compound; space group; theory; spontaneous magnetization [T]; DOS spin polarization at EF [%]
PdSc2Si2; No. 12; r²SCAN; 0.072; 24